compound, space group, functional, depth of Ce³⁺'s 5d level below the conduction band [eV]
Sr2P2O7, No. 15, "PBEsol, at the excited state's structure", 1.66